DFT results

| crystal | symmetry | case | functional | result |
|---|---|---|---|---|
| AlICl6 | P21 | - | r2SCAN+D4 | electric field gradient Vzz at the I site -177.38 10²¹ V/m²; iodine quadrupole asymmetry parameter 0.11; highest ¹²⁷I NQR frequency 883.0 MHz |
| MgPtI6 | P312 | element: I | r2SCAN with spin-orbit coupling | electric field gradient Vzz at the I site 76.59 10²¹ V/m²; iodine quadrupole asymmetry parameter 0.43; ¹²⁷I nuclear quadrupole coupling constant 1274.2 MHz; highest ¹²⁷I NQR frequency 369.6 MHz |
| α-tellurium(I) iodide | - | - | r2SCAN+D4 | electric field gradient Vzz at the I site 104.54 10²¹ V/m²; iodine quadrupole asymmetry parameter 0.04; highest ¹²⁷I NQR frequency 521.5 MHz |
| GaICl4 | C2 | - | r2SCAN | electric field gradient Vzz at the I site 205.84 10²¹ V/m²; iodine quadrupole asymmetry parameter 0.00; highest ¹²⁷I NQR frequency 1027.3 MHz |
| iodine dioxide fluoride (IO2F) | P212121 | - | r2SCAN+D4 | electric field gradient Vzz at the I site -65.86 10²¹ V/m²; iodine quadrupole asymmetry parameter 0.65; highest ¹²⁷I NQR frequency 307.3 MHz |
| SnICl | Pnma | - | r2SCAN | electric field gradient Vzz at the I site -29.83 10²¹ V/m²; iodine quadrupole asymmetry parameter 0.07; highest ¹²⁷I NQR frequency 148.7 MHz |
| NbS2ICl | P-1 | - | r2SCAN | electric field gradient Vzz at the I site -42.68 10²¹ V/m²; iodine quadrupole asymmetry parameter 0.64; highest ¹²⁷I NQR frequency 199.2 MHz |
| AsIO2F4 | C2 | - | r2SCAN+D4 | electric field gradient Vzz at the I site -192.39 10²¹ V/m²; iodine quadrupole asymmetry parameter 0.24; highest ¹²⁷I NQR frequency 949.8 MHz |
| AgICl4 | Ibam | - | r2SCAN+D4 | electric field gradient Vzz at the I site -178.63 10²¹ V/m²; iodine quadrupole asymmetry parameter 0.02; highest ¹²⁷I NQR frequency 891.4 MHz |
| rubidium dibromoiodate (RbIBr2) | R-3m | - | r2SCAN | electric field gradient Vzz at the I site 165.20 10²¹ V/m²; iodine quadrupole asymmetry parameter 0.00; highest ¹²⁷I NQR frequency 824.5 MHz |
| TeI2Br | C2/m | - | r2SCAN | electric field gradient Vzz at the I site 80.15 10²¹ V/m²; iodine quadrupole asymmetry parameter 0.36; highest ¹²⁷I NQR frequency 390.6 MHz |
| HI3O8 | P21/c | - | r2SCAN+D4 | electric field gradient Vzz at the I site -58.23 10²¹ V/m²; iodine quadrupole asymmetry parameter 0.48; highest ¹²⁷I NQR frequency 278.8 MHz |